Computed values

With LDA, we obtain for a two-dimensional crystal of ScSb3Se4Te2 (+3% in-plane uniaxial strain perpendicular to the shortest lattice vector, other dimensions fixed) a directionally averaged hole effective mass (harmonic mean) of 0.614 m_e.
Calculations on AsSeO (I4/mmm) with PBEsol+D3(BJ) yield an E_f of -0.46 eV/atom.
Calculations on InAlPSb (P-4m2) (on the lattice of GaAlPSb) with r²SCAN yield a shear modulus (VRH average) of 30.71 GPa, an E_Hill of 83.29 GPa, an elastic modulus C11 of 150.2 GPa, an elastic modulus C12 of 58.45 GPa and an elastic modulus C13 of 82.04 GPa.
Calculations on C12H16Cl2AuN4O2 (P-1) (-1.6% biaxial strain in the (001) plane) with r²SCAN (remark: doubtful: the average over energy may be far from the value at the Fermi level itself, and can even change the other way) yield a density of states within about 0.4 eV of the Fermi energy of 0.073 states/eV per atom.
With SCAN, we obtain for CrRh (Pm-3m) (remark: doubtful: it includes the strain energy of another functional's geometry) an E_f of -0.02 eV/atom.
Calculations on YPd5Se (P4/mmm) (-1.5% uniaxial deformation along [001]) with r²SCAN yield an avg. transverse strain εT of 0.589 %.
Calculations on LiAg2TaSe4 (P-42m) with WC yield an E_f of -0.58 eV/atom.
Calculations on ZrSnO4 (Pmmm) with HSE yield an atomic volume of 12.4 Å³/atom.